Simulation summary

a-InGaZnO$_4$ (cooling rate 3 K/ps), O atom (bonded to 1 In, 2 Ga and 1 Zn; 2.71 Å from the defect) at an O vacancy (charge 0; the missing O was bonded to 3 In and 1 Zn; nearest metals In at 1.4 Å, In at 2.0 Å, In at 2.7 Å, Zn at 2.7 Å and Ga at 3.1 Å)
functional: r²SCAN
remark: not checked against measurements; a learned potential made the glass; it may ionize in a larger cell; with the core hole its sign may differ
initial-state O 1s core-level binding energy shift relative to the O average in the defect-free film: 0.42 eV
O 1s binding energy shift in the initial-state approximation, relative to the same atom without the defect: 0.37 eV